Compound, Symmetry, System, Method, Remark, Result
Al, Fm-3m, "Ti_Al + N_i defect complex, 108-site supercell, 3.51 Å apart, sharing 2 host neighbours, N beside 4 Al", RPBE on rescaled r²SCAN geometries, "not checked against measurements; takes r2SCAN's k-mesh correction, which is too large for this functional; the interaction reaches far, so further shells and periodic images may matter", pair binding energy (positive when binding is favorable) -0.151 eV
amorphous InGaZnO_x (In/Ga/Zn molar ratio 1/1/2), -, "In atom (neighbours O at 2.03, 2.05, 2.14, 2.16 and 2.62 Å; nearest metal Zn at 3.12 Å; 4.28 Å from the defect) at an O vacancy (charge +1; the missing O was bonded to 2 Ga and 1 Zn; nearest metals Ga at 1.9 Å, Zn at 2.6 Å, Ga at 2.9 Å, Zn at 3.1 Å and Zn at 3.2 Å)", r2SCAN, not checked against measurements; a learned potential made the glass; this method's Ga and In couplings were 30 to 70% too small in two measured radicals; the isotropic part lacks core polarization; this form is never the stable one in HSE06, ¹¹⁵In hyperfine tensor average (Axx + Ayy + Azz)/3 64.4 MHz; smallest-magnitude principal value of the ¹¹⁵In hyperfine tensor 62.5 MHz; intermediate-magnitude principal value of the ¹¹⁵In hyperfine tensor 63.0 MHz; principal hyperfine parameter Aii of ¹¹⁵In (largest in magnitude) 67.7 MHz
TiN, Fm-3m, "random distribution of nitrogen vacancies, 2.9 per 100 lattice sites, or 6% of the N sites, atoms at rest, averaged over directions", PBEsol + Kubo-Greenwood, not checked against measurements, ρ_res 42.5 μΩ·cm; residual electrical resistivity normalized by defect concentration 15 μΩ cm per % of sites
gas-phase dissociative electron attachment e⁻ + MgCl(SMe) → MgCl + SMe⁻, -, -, B2GP-PLYP-D3(BJ)//ωB97X-D3(BJ), not checked against measurements, thermochemical onset at 0 K 1.39 eV
amorphous SiN:H containing 20 at.% hydrogen (modeled as Si44N62H26), -, "reaction Si-N + H2 → Si-H + H-N of one molecule with one Si-N bond, at one 1.75 Å bond picked for a low transition state, with the attacked Si bonded to 4 N, and the leaving N to 3 Si at angles of 116° and 133° to the bond, in the product", r²SCAN+rVV10, the glass is a bond-switching model; the attacked bond doesn't fully break, "distance between the attacked Si and the leaving N 2.16 Å; Si(attacked)–H(attacking, from the molecule) distance 1.46 Å; internuclear distance r between the attacking and transferred H atoms of the molecule 3.23 Å; N(leaving)–H(transferred) distance 1.02 Å"
O_3≡Si• defect near the SiO2/Si(001) interface (model 3), -, "3.6 Å into the amorphous SiO2 from interface 2, total charge +1, reaction: Si-H + H on an anion → bare Si + H2", HSE06, one path at one site in one model; this method missed its lab check, barrier for the forward reaction 0.75 eV; reverse barrier 0.33 eV; ΔE_rxn 0.42 eV
clean β-Si3N4(0001) slab, -, "Cl atom (in Cl3Si; bonded to Si; one of 2 alike) of reacted SiCl4 (split into Cl3Si (on N and Si) and Cl (on Si)), coverage 0.67 per nm²", HSE06 ΔSCF on r²SCAN+rVV10 geometries, "its lab check passed, but had no case like this; the surface is metastable, as it has a lower form; other products may be lower", binding energy Eb of the chlorine 2p3/2 level with respect to the vacuum level of the surface without adsorbates (calibrated to one measured line) 205.62 eV
amorphous In-Zn oxide (In:Zn = 1:3), -, "O atom (bonded to 1 In and 3 Zn; 3.61 Å from the defect) (the lower in coupling of 2 such) at an O vacancy holding two H (charge +2; as one H on metal and a hydroxyl; the missing O was bonded to 1 In and 3 Zn; nearest metals Zn at 2.0 Å, Zn at 2.3 Å, Zn at 2.4 Å, In at 2.4 Å and Zn at 3.2 Å)", r2SCAN, such values missed their lab check; a learned potential made the glass, ¹⁷O NMR quadrupolar coupling parameter C_Q -2.41 MHz; quadrupolar asymmetry parameter ηQ 0.74
"methylated amorphous SiO2 (a model of SiOCH), with 2.8 Si-CH3 and 1.4 OH per nm²", -, "reaction Ru(tmm)(CO)3 → Ru(tmm)(CO)2* + CO (Ru(tmm)(CO)3 = tricarbonyl(trimethylenemethane)ruthenium) at a full inhibitor layer of bis(dimethylamino)dimethylsilane (bound by SiMe2(NMe2)2 + H* → SiC4H12N* + C2H7N; 0.7 per nm²), 1.45 nm² cell, gas at 10 Pa", transition-state theory on optB88-vdW//r²SCAN+rVV10, "not checked against measurements; from a constrained structure, not a true saddle; one patch of a glass that a learned potential made; the constraint may raise the top; the slab may have a lower form; with estimated vibrations", "log10 of the first-order rate constant for reaction of the adsorbed species, in s⁻¹, at 250 °C -11.9"
polar orthorhombic (Pca21) ZrO2 with Ca on 3.12% of the cation sites and compensating vacancies on 1.56% of the O sites, -, "(001) film at -3% biaxial strain, one quasi-random Zr31CaO63 cell, uniform polarization reversal through the tetragonal structure", r²SCAN+rVV10, this method missed its lab check; real films switch at far lower fields, "intrinsic coercive field from the maximum slope of the switching path, forward 8.7 MV/cm; intrinsic coercive field from max. dE/dP along the path, backward switching 8.1 MV/cm"
gas-phase DEA reaction POCl3 + e⁻ → PCl3 + O⁻, -, -, CCSD(T)//ωB97X-D3(BJ), not checked against measurements, thermochemical onset at 0 K 3.86 eV
H interstitial in amorphous In-Ga-Zn-O (In:Ga:Zn = 5:1:3), -, mean over O sites bonded to 3 In + 1 Ga, r2SCAN, a learned potential made the glass; not checked against measurements, "energy relative to the mean O site, charge state +1 0.22 eV"